Computed values

Within PBEsol, γ-Zn3P2O8 (shear strain of +4.5% between the [001] and [010] directions) is found to have a mean distance to the nearest neighbour of 1.648 Å, a shortest distance from P to its first shell of neighbours of 1.542 Å and a longest distance from P to its first shell of neighbours of 1.575 Å. Within LDA, LaTaO4 (Cmc21) (+1.5% biaxial strain in the (001) plane, other dimensions held) is found to have a mean distance to the nearest neighbour of 2.019 Å, a shortest distance from La to its first shell of neighbours of 2.357 Å and a longest distance from La to its first shell of neighbours of 2.975 Å. CsTlCl2 (P-3m1) (on the lattice of CsTlBr2) was studied in PBE, where its mean distance to the nearest neighbour equals 3.498 Å and its mean distance from the Cl site to its 6 nearest neighbours equals 3.544 Å. Within PBEsol, tetragonal ZrCd (#129) (at the lattice parameters of ZrAg) is found to have a mean distance to the nearest neighbour of 2.912 Å and a mean distance from the Cd site to its 14 nearest neighbours of 3.115 Å. Zn2NCl (P-4m2) (on the lattice of Mn2NCl) was studied in PBEsol, where its mean distance to the nearest neighbour equals 2.007 Å and its mean distance from the Zn site to its 2 nearest neighbours equals 1.866 Å. monoclinic Zr3Ge3N8 (#5) (+1% biaxial strain in (100), no Poisson relaxation) was studied in r²SCAN, where its mean distance to the nearest neighbour equals 1.897 Å, its shortest distance from Zr to its first shell of neighbours equals 2.023 Å and its longest distance from Zr to its first shell of neighbours equals 2.190 Å. Hf3ZrO8 (Amm2) (+3.6% shear strain between [010] and [100]) was studied in PBE, where its mean distance to the nearest neighbour equals 2.073 Å, its shortest distance from O to its first shell of neighbours equals 2.070 Å and its longest distance from O to its first shell of neighbours equals 2.081 Å. Within PBEsol, hcp La (P63/mmc) (+2.4% uniaxial strain along [11-20]) (remark: doubtful: the k-mesh, or the interpolation on it, may be too coarse) is found to have a mean distance to the nearest neighbour of 3.629 Å, a shortest distance from La to its first shell of neighbours of 3.629 Å and a longest distance from La to its first shell of neighbours of 3.746 Å.